DFT results

According to DFT (PBEsol), RbCsMgBr3Cl [Imm2] has a K0 of 19 GPa. At the PET-MAD-S 1.6 (machine-learned potential) level, V₂MoAu [P4/mmm] shows a lowest optical phonon frequency at Γ (imaginary shown as negative) of 114.6 cm^-1. According to vdW-DF3-opt2, WZrGe₂ [P6̄m2] (lattice fixed to that of WTiGe₂) (remark: doubtful) has an average DOS within approximately ±0.2 eV of the Fermi level of 0.561 states/eV per atom. At the r2SCAN meta-GGA level, Ta₂Nb₃HfC₆ [P3m1] (lattice fixed to that of Ta₂Nb₃VC₆) shows a nearest-neighbor distance averaged over all atoms of 2.206 Å and an average of the 6 shortest interatomic distances from the Hf site of 2.250 Å.